First-principles data

At the PBEsol level, LaHfP2 (R-3m) (on the lattice of SrHfP2) shows an electronic density of states near the Fermi level (within about 0.2 eV) of 0.377 states/eV per atom, a mean Fermi speed of 6.464 10⁵ m/s, an isotropically averaged Drude plasma energy of 4.732 eV, an in-plane Drude plasma frequency of 4.865 eV, a Drude plasma frequency for light polarized along c of 4.454 eV and a ρ0λ averaged over transport directions of 15.61 10⁻¹⁶ Ω m².
At the N12 level, AgZn2Ga (R3m) (+3.38% shear strain between [1-100] and [11-20]) shows an electronic density of states near the Fermi level (within about 0.2 eV) of 0.280 states/eV per atom, a mean Fermi speed of 10.05 10⁵ m/s, an E_strained − E_unstrained of 1.169 meV per atom and a σ_shear of 0.645 GPa.
According to r2SCAN+SOC, rhombohedral Au3BiInSn (R3) (+1.8% shear strain between [11-20] and [1-100]) has an electronic density of states near the Fermi level (within about 0.2 eV) of 0.363 states/eV per atom.
According to r2SCAN+D3(BJ)-ATM+SOC, orthorhombic MoSi2W (Imm2) has an electronic density of states near the Fermi level (within about 0.2 eV) of 0.344 states/eV per atom and a mean Fermi speed of 4.440 10⁵ m/s.
According to PBEsol, Y3O (P6322) (on the lattice of Sc3O) has an electronic density of states near the Fermi level (within about 0.2 eV) of 0.973 states/eV per atom.
According to HSE06, trigonal C4SiTiV2 (P3m1) (+2.25% uniaxial strain along [0001], other dimensions held) has an electronic density of states near the Fermi level (within about 0.2 eV) of 0.296 states/eV per atom, an E_strained − E_unstrained of 6.156 meV per atom and a longitudinal stress in uniaxial tension (+) or compression (−) of 7.610 GPa.
According to r2SCAN+rVV10, Ba2NbO4 (I4/mmm) has an electronic density of states near the Fermi level (within about 0.2 eV) of 0.403 states/eV per atom.
According to r2SCAN-L, hexagonal Cu3Ir2Pt (P-6m2) (+0.75% biaxial strain in the (0001) plane) has an electronic density of states near the Fermi level (within about 0.2 eV) of 1.161 states/eV per atom, an E_strained − E_unstrained of 1.992 meV per atom and a mean biaxial stress (tension positive) of 3.097 GPa.
According to LDA, In2B3As2Sb3 (Imm2) has an electronic density of states near the Fermi level (within about 0.2 eV) of 0.188 states/eV per atom.
According to LDA (VWN), trigonal Al2Fe3Si (P-3m1) has an electronic density of states near the Fermi level (within about 0.2 eV) of 1.003 states/eV per atom and a highest spin moment of any atom of 0.000 μB.
According to HSE06, MoRu3 (P63/mmc) has an electronic density of states near the Fermi level (within about 0.2 eV) of 0.847 states/eV per atom.
At the r2SCAN level, tetragonal BaLaNb2O6 (P4/mmm) shows an electronic density of states near the Fermi level (within about 0.2 eV) of 0.363 states/eV per atom.
At the PBEsol level, cubic Nb6PtTi (Pm-3) (remark: doubtful: the average over energy may be far from the value at the Fermi level itself, and can even change the other way) shows an electronic density of states near the Fermi level (within about 0.2 eV) of 1.383 states/eV per atom.
At the LDA level, orthorhombic HfTiW6 (Cmmm) shows an electronic density of states near the Fermi level (within about 0.2 eV) of 0.875 states/eV per atom.
At the PBEsol level, monoclinic AgCuY (C2/m) shows an electronic density of states near the Fermi level (within about 0.2 eV) of 0.507 states/eV per atom, an isotropically averaged Drude plasma energy of 4.208 eV and a ρ0λ averaged over transport directions of 15.09 10⁻¹⁶ Ω m².
According to optB88-vdW, tetragonal Pt3W (P4/mmm) has an electronic density of states near the Fermi level (within about 0.2 eV) of 0.677 states/eV per atom and a mean Fermi speed of 5.912 10⁵ m/s.